DFT (PBE) run on W₂NbS₅Se, 2D form finished: electronic DOS in a window of about ±0.2 eV centered on the Fermi energy = 0.354 states/eV per atom
DFT (PBE) run on LuLaSn₆ in P4/mmm (remark: doubtful) finished: electronic DOS in a window of about ±0.2 eV centered on the Fermi energy = 0.549 states/eV per atom
DFT (LDA) run on VMoS₂Te₂ in P3m1 finished: electronic DOS in a window of about ±0.2 eV centered on the Fermi energy = 0.421 states/eV per atom, DOS spin polarization near EF = -35.98 %, largest on-site spin moment = 0.530 μB
DFT (r2SCAN) run on MgSnAs₂ in Ima2 finished: electronic DOS in a window of about ±0.2 eV centered on the Fermi energy = 0.440 states/eV per atom
RPBE run on SrNbSbS6 in P312 (remark: doubtful) finished: electronic DOS in a window of about ±0.2 eV centered on the Fermi energy = 0.066 states/eV per atom
DFT (LDA) run on TiBiI in P3m1, external pressure of 1 GPa finished: electronic DOS in a window of about ±0.2 eV centered on the Fermi energy = 1.191 states/eV per atom, mean magnitude of the group velocity on the Fermi surface = 1.724 10⁵ m/s
DFT (PBEsol) run on Co3Ru in P-6m2 finished: electronic DOS in a window of about ±0.2 eV centered on the Fermi energy = 1.031 states/eV per atom, mean magnitude of the group velocity on the Fermi surface = 3.349 10⁵ m/s, DOS spin polarization near EF = -18.65 %, largest on-site spin moment = 1.671 μB
LAK run on Ti₂RuCu in P4mm finished: electronic DOS in a window of about ±0.2 eV centered on the Fermi energy = 0.835 states/eV per atom, mean magnitude of the group velocity on the Fermi surface = 2.875 10⁵ m/s
DFT (PBEsol) run on Si₃CSn₂ in P3m1, under biaxial strain of +4.5% in the (0001) plane finished: electronic DOS in a window of about ±0.2 eV centered on the Fermi energy = 0.103 states/eV per atom, E_strained − E_unstrained = 39.98 meV per atom, average in-plane stress (σxx + σyy)/2 (tensile > 0) = 6.591 GPa
vdW-DF-C09 run on Mo₂Fe in Fmmm, +1% uniaxial deformation along [001] finished: electronic DOS in a window of about ±0.2 eV centered on the Fermi energy = 0.693 states/eV per atom, mean magnitude of the group velocity on the Fermi surface = 5.257 10⁵ m/s, DOS spin polarization near EF = 5.76 %, largest on-site spin moment = 2.229 μB
rSCAN run on MoReS₄, 2D form finished: electronic DOS in a window of about ±0.2 eV centered on the Fermi energy = 0.477 states/eV per atom
DFT (PBE) run on Ti₂HfCN₂ in P3m1 finished: electronic DOS in a window of about ±0.2 eV centered on the Fermi energy = 0.367 states/eV per atom
DFT (PBE) run on HfTaZr₂Si₄ in Pmmm finished: electronic DOS in a window of about ±0.2 eV centered on the Fermi energy = 0.516 states/eV per atom
DFT (LDA) run on CuZr in Cm finished: electronic DOS in a window of about ±0.2 eV centered on the Fermi energy = 1.055 states/eV per atom
DFT (PBEsol) run on L21 Ni₂MnGa, -1.5% uniaxial deformation along [111] finished: electronic DOS in a window of about ±0.2 eV centered on the Fermi energy = 0.671 states/eV per atom, mean magnitude of the group velocity on the Fermi surface = 4.226 10⁵ m/s, DOS spin polarization near EF = -32.23 %, largest on-site spin moment = 3.279 μB, E_strained − E_unstrained = 2.640 meV per atom, uniaxial normal stress (compression negative) = -4.902 GPa [lab value: unstrained Ni2MnGa (L2_1, Fm-3m): ordered moment 2.74 μB (for Mn, extrapolated to 0 K, polarised neutron scattering)]
DFT (PBE) run on Ta₂Nb₂WP₅ in R-3m finished: electronic DOS in a window of about ±0.2 eV centered on the Fermi energy = 0.705 states/eV per atom